Calculations on V2CSb [P6_3/mmc] with DFT-PBEsol yield a lowest optical phonon at the zone centre (negative if imaginary) of 74.27 cm⁻¹.

With DFT (r2SCAN), we obtain for a nanosheet of niobium disulphide (+2% uniaxial strain in its plane, at right angles to a shortest lattice vector, other dimensions held) a lowest optical phonon at the zone centre (negative if imaginary) of 181.0 cm⁻¹.

With DFT (LDA), we obtain for carbon diselenide [P4_2/mnm] (at 4.5 GPa) a lowest optical phonon at the zone centre (negative if imaginary) of 43.24 cm⁻¹.

Calculations on Mn2Ni5Co [P3m1] with SevenNet-l3i5 (machine-learned potential) yield a lowest optical phonon at the zone centre (negative if imaginary) of 59.66 cm⁻¹.